First-principles data

compound & symmetry & method & result \\
\hline
Zn2Hg2SSeTe2 & Fmm2 & PET-OMAD-S (machine-learned potential) & modulus of rigidity (Hill average) 16.81 GPa; E$_{Hill}$ 45.43 GPa; maximum phonon frequency at Γ (simulation cell) 261.6 cm-1; mixing energy relative to Hg$_{4}$SSeTe$_{2}$ and Zn$_{4}$SSeTe$_{2}$ in the I$\bar{4}$2m structure 13.00 meV atom⁻¹; isotropic Poisson ratio (VRH) 0.351; longitudinal sound speed in the polycrystalline material 3.274 km s⁻¹ \\
rhombohedral NaSrP & No. 166 & PBEsol & modulus of rigidity (Hill average) 18.51 GPa; E$_{Hill}$ 46.91 GPa; elastic stiffness c11 60.62 GPa; elastic stiffness c12 19.39 GPa; elastic stiffness c13 21.56 GPa \\
rhombohedral Rb$_{3}$Sc$_{2}$AlSb$_{3}$H$_{3}$ & No. 146 & PBEsol & modulus of rigidity (Hill average) 8.57 GPa; E$_{Hill}$ 22.71 GPa; maximum phonon frequency at Γ (simulation cell) 1558 cm-1; mixing energy relative to RbScSbH and RbAlSbH in the P3m1 structure 16.81 meV atom⁻¹; isotropic Poisson ratio (VRH) 0.326; longitudinal sound speed in the polycrystalline material 3.054 km s⁻¹ \\
Sr2AlNbO6 & P4/mmm & PBEsol & modulus of rigidity (Hill average) 114.0 GPa; E$_{Hill}$ 281.4 GPa; isotropic Poisson ratio (VRH) 0.235; longitudinal sound speed in the polycrystalline material 7.773 km s⁻¹; aggregate shear-wave velocity V$_{S}$ 4.577 km s⁻¹ \\
rhombohedral TlCu$_{2}$InCl$_{6}$ & No. 148 & PET-OMat-S (machine-learned potential) & modulus of rigidity (Hill average) 5.27 GPa; E$_{Hill}$ 14.45 GPa; elastic stiffness c11 36.69 GPa; elastic stiffness c12 18.84 GPa; elastic stiffness c13 13.94 GPa; elastic stiffness c33 17.93 GPa \\
InAl5P3N3 & P3m1 & PBEsol & modulus of rigidity (Hill average) 48.69 GPa; E$_{Hill}$ 127.4 GPa; elastic stiffness c11 176.4 GPa; elastic stiffness c12 72.80 GPa; elastic stiffness c13 65.44 GPa; elastic stiffness c33 246.8 GPa \\
rhombohedral Sc$_{3}$InS$_{6}$ & No. 146 & MACE-MPA-0 (machine-learned potential) & modulus of rigidity (Hill average) 29.91 GPa; E$_{Hill}$ 79.35 GPa; elastic stiffness c11 114.5 GPa; elastic stiffness c12 60.84 GPa; elastic stiffness c13 53.93 GPa; elastic stiffness c33 120.2 GPa \\
tetragonal CsBaP & No. 129 & PET-OMat-S+D3(BJ) (machine-learned potential) & modulus of rigidity (Hill average) 5.29 GPa; E$_{Hill}$ 14.29 GPa; elastic stiffness c11 26.39 GPa; elastic stiffness c12 7.56 GPa; elastic stiffness c13 11.22 GPa; elastic stiffness c33 32.98 GPa \\